First-principles data

## InGaZnO4 in a low-density amorphous state at 4.75 g/cm³, In atom (bonded to 5 O at 2.05 to 2.29 Å), defect-free, quenched sample 4
r2SCAN results
remark: such values missed their lab check, which had only other elements; a learned potential made the glass
¹¹⁵In quadrupolar coupling constant C_Q: 353 MHz
EFG asymmetry parameter η: 0.12

## amorphous multicomponent oxide with In, Ga and Zn cations in a mole ratio of 2:1:1, In atom (bonded to 5 O; to 6 O without the defect; 2.41 Å from the defect) at an O vacancy (charge +2; the missing O was bonded to 2 In and 1 Zn; nearest metals In at 2.2 Å, Zn at 2.4 Å, In at 2.4 Å, In at 3.1 Å and Zn at 3.2 Å)
HSE06 on r2SCAN geometries results
remark: such values missed their lab check, which had only other elements; a learned potential made the glass
¹¹⁵In quadrupolar coupling constant C_Q: -169 MHz

## amorphous multicomponent oxide with In, Ga and Zn cations in a mole ratio of 2:1:2, In atom (with a share of the trapped electrons; neighbours O at 2.18, 2.21, 2.21, 2.34 and 2.36 Å; nearest metal In at 2.90 Å; 2.64 Å from the defect) at interstitial H (charge -1; as a hydroxyl; nearest metals In at 2.6 Å, In at 2.6 Å, Zn at 2.7 Å, Zn at 2.8 Å and Zn at 3.0 Å)
r2SCAN results
remark: such values missed their lab check, which had only other elements; a learned potential made the glass; it may ionize in a larger cell; metals trap two of the electrons, and in HSE06 such forms are almost never as stable as charge +1; includes a lasting rearrangement of the glass; the sign means little, as η is near 1
¹¹⁵In quadrupolar coupling constant C_Q: 143 MHz
EFG asymmetry parameter η: 0.95

## amorphous multicomponent oxide with In, Ga and Zn cations in a mole ratio of 3:1:2, In atom (bonded to 4 O at 2.05 to 2.15 Å), defect-free, quenched sample 1
HSE06 on r2SCAN geometries results
remark: such values missed their lab check, which had only other elements; a learned potential made the glass; the sign means little, as η is near 1
¹¹⁵In quadrupolar coupling constant C_Q: 282 MHz

## amorphous multicomponent oxide with In, Ga and Zn cations in a mole ratio of 3:1:1, In atom (bonded to 5 O; 3.67 Å from the defect) at an O vacancy (charge 0; the missing O was bonded to 2 In and 1 Zn; nearest metals In at 1.3 Å, In at 2.2 Å, Zn at 2.8 Å, Ga at 3.2 Å and In at 3.5 Å)
LAK on r2SCAN geometries results
remark: such values missed their lab check, which had only other elements; a learned potential made the glass; includes a lasting rearrangement of the glass
¹¹⁵In quadrupolar coupling constant C_Q: -270 MHz

## amorphous indium zinc oxide with an atomic In:Zn ratio of 1:5, In atom (bonded to 5 O at 2.10 to 2.35 Å), defect-free, quenched sample 1
HSE06 on r2SCAN geometries results
remark: such values missed their lab check, which had only other elements; a learned potential made the glass; the sign means little, as η is near 1
¹¹⁵In quadrupolar coupling constant C_Q: 109 MHz

## amorphous In-Zn oxide (In:Zn = 5:1), In atom (neighbours O at 2.12, 2.13, 2.16, 2.18 and 2.34 Å; H at 1.98 Å; nearest metal In at 3.16 Å; 1.98 Å from the defect) at interstitial H (charge -1; as H on metal; nearest metals In at 2.0 Å, In at 2.0 Å, In at 2.7 Å, In at 3.1 Å and In at 3.2 Å)
r2SCAN results
remark: such values missed their lab check, which had only other elements; a learned potential made the glass; usually not the lowest form at this charge; includes a lasting rearrangement of the glass; the sign means little, as η is near 1
¹¹⁵In quadrupolar coupling constant C_Q: -148 MHz
EFG asymmetry parameter η: 0.98

## amorphous indium zinc oxide with an atomic In:Zn ratio of 1:3, In atom (bonded to 5 O at 2.12 to 2.25 Å), defect-free, quenched sample 3
LAK on r2SCAN geometries results
remark: such values missed their lab check, which had only other elements; a learned potential made the glass
¹¹⁵In quadrupolar coupling constant C_Q: 89 MHz

## amorphous In-Ga-Zn oxide (In:Ga:Zn = 2:2:1), In atom (bonded to 6 O; to 5 O without the defect; 3.78 Å from the defect) at interstitial H (charge +1; as a hydroxyl; nearest metals Ga at 2.4 Å, In at 2.6 Å, In at 2.7 Å, In at 3.0 Å and Ga at 3.3 Å)
r2SCAN results
remark: such values missed their lab check, which had only other elements; a learned potential made the glass; includes a lasting rearrangement of the glass
¹¹⁵In quadrupolar coupling constant C_Q: -246 MHz
EFG asymmetry parameter η: 0.10

## amorphous In-Ga-Zn oxide (In:Ga:Zn = 4:2:3), In atom (bonded to 6 O; 3.33 Å from the defect) at an O vacancy holding one H (charge +1; as H on metal; the missing O was bonded to 2 In and 2 Ga; nearest metals Ga at 1.8 Å, Ga at 2.1 Å, In at 2.5 Å, In at 2.5 Å and Zn at 3.2 Å)
HSE06 on r2SCAN geometries results
remark: such values missed their lab check, which had only other elements; a learned potential made the glass
¹¹⁵In quadrupolar coupling constant C_Q: -275 MHz

## amorphous indium zinc oxide with an atomic In:Zn ratio of 1:2, In atom (with a share of the trapped electrons; neighbours O at 2.07, 2.18 and 2.22 Å; nearest metal In at 2.84 Å; 1.69 Å from the defect) at an O vacancy (charge 0; the missing O was bonded to 4 In; nearest metals In at 1.7 Å, In at 1.8 Å, In at 2.5 Å, Zn at 2.9 Å and In at 2.9 Å)
HSE06 on r2SCAN geometries results
remark: such values missed their lab check, which had only other elements; a learned potential made the glass; includes a lasting rearrangement of the glass
¹¹⁵In quadrupolar coupling constant C_Q: -364 MHz
EFG asymmetry parameter η: 0.86

## amorphous indium zinc oxide with an atomic In:Zn ratio of 2:1, In atom (bonded to 4 O; 2.74 Å from the defect) at interstitial H (charge -1; as H on metal; nearest metals In at 1.8 Å, In at 2.1 Å, In at 2.7 Å, Zn at 3.1 Å and Zn at 3.4 Å)
HSE06 on r2SCAN geometries results
remark: such values missed their lab check, which had only other elements; a learned potential made the glass; usually not the lowest form at this charge; the sign means little, as η is near 1
¹¹⁵In quadrupolar coupling constant C_Q: -207 MHz

## amorphous multicomponent oxide with In, Ga and Zn cations in a mole ratio of 10:1:1, In atom (bonded to 5 O at 2.08 to 2.16 Å), defect-free, quenched sample 3
r2SCAN with semicore states results
remark: such values missed their lab check, which had only other elements; a learned potential made the glass
¹¹⁵In quadrupolar coupling constant C_Q: 209 MHz

## amorphous indium gallium oxide with an atomic In:Ga ratio of 1:5, In atom (bonded to 6 O; 2.57 Å from the defect) at interstitial H (charge -1; as a hydroxyl; nearest metals Ga at 2.5 Å, In at 2.6 Å, Ga at 2.7 Å, Ga at 3.0 Å and Ga at 3.1 Å)
LAK on r2SCAN geometries results
remark: such values missed their lab check, which had only other elements; a learned potential made the glass; metals trap two of the electrons, and in HSE06 such forms are almost never as stable as charge +1
¹¹⁵In quadrupolar coupling constant C_Q: 55 MHz

## amorphous In-Ga oxide (In:Ga = 3:1), In atom (bonded to 6 O; 3.91 Å from the defect) at an O vacancy (charge 0; the missing O was bonded to 2 In and 2 Ga; nearest metals Ga at 1.8 Å, In at 1.9 Å, Ga at 2.2 Å, In at 2.7 Å and Ga at 3.3 Å)
r2SCAN results
remark: such values missed their lab check, which had only other elements; a learned potential made the glass; it may ionize in a larger cell
¹¹⁵In quadrupolar coupling constant C_Q: 320 MHz
EFG asymmetry parameter η: 0.71

## a-In2O3, In atom (bonded to 6 O at 2.10 to 2.30 Å) (the lower in coupling of 2 such), defect-free, quenched sample 1
LAK on r2SCAN geometries results
remark: such values missed their lab check, which had only other elements; a learned potential made the glass
¹¹⁵In quadrupolar coupling constant C_Q: -212 MHz

## amorphous multicomponent oxide with In, Ga and Zn cations in a mole ratio of 1:3:2, In atom (bonded to 5 O at 2.08 to 2.26 Å), defect-free, quenched sample 1
LAK on r2SCAN geometries results
remark: such values missed their lab check, which had only other elements; a learned potential made the glass
¹¹⁵In quadrupolar coupling constant C_Q: -277 MHz

## amorphous indium gallium oxide with an atomic In:Ga ratio of 1:2, In atom (bonded to 5 O; to 6 O without the defect; 3.72 Å from the defect) at an O vacancy (charge +2; the missing O was bonded to 4 In; nearest metals In at 2.0 Å, In at 2.2 Å, In at 2.5 Å, Ga at 3.2 Å and In at 3.5 Å)
LAK on r2SCAN geometries results
remark: such values missed their lab check, which had only other elements; a learned potential made the glass; includes a lasting rearrangement of the glass
¹¹⁵In quadrupolar coupling constant C_Q: -407 MHz

## amorphous In-Ga-Zn oxide (In:Ga:Zn = 5:1:6), In atom (bonded to 5 O; 3.52 Å from the defect) at interstitial H (charge +1; as a hydroxyl; nearest metals Zn at 2.2 Å, Zn at 2.5 Å, In at 2.6 Å, In at 2.7 Å and Ga at 2.9 Å)
LAK on r2SCAN geometries results
remark: such values missed their lab check, which had only other elements; a learned potential made the glass
¹¹⁵In quadrupolar coupling constant C_Q: 195 MHz

## amorphous indium zinc oxide with an atomic In:Zn ratio of 1:1, In atom (bonded to 6 O; 3.91 Å from the defect) at an O vacancy holding two H (charge 0; as two H on metals; the missing O was bonded to 4 In; nearest metals In at 2.1 Å, In at 2.2 Å, In at 2.2 Å, In at 2.3 Å and Zn at 3.5 Å)
LAK on r2SCAN geometries results
remark: such values missed their lab check, which had only other elements; a learned potential made the glass
¹¹⁵In quadrupolar coupling constant C_Q: 198 MHz

## amorphous indium gallium oxide with an atomic In:Ga ratio of 2:1, In atom (bonded to 5 O; to 6 O without the defect; 2.65 Å from the defect) at an O vacancy (charge +2; the missing O was bonded to 3 In and 1 Ga; nearest metals Ga at 2.1 Å, In at 2.4 Å, In at 2.6 Å, Ga at 3.2 Å and In at 3.3 Å)
LAK on r2SCAN geometries results
remark: such values missed their lab check, which had only other elements; a learned potential made the glass; the sign means little, as η is near 1
¹¹⁵In quadrupolar coupling constant C_Q: -186 MHz

## amorphous In-Ga-Zn oxide (In:Ga:Zn = 1:1:2), In atom (bonded to 6 O at 2.09 to 2.26 Å), defect-free, quenched sample 2
r2SCAN with semicore states results
remark: such values missed their lab check, which had only other elements; a learned potential made the glass; the sign means little, as η is near 1
¹¹⁵In quadrupolar coupling constant C_Q: 236 MHz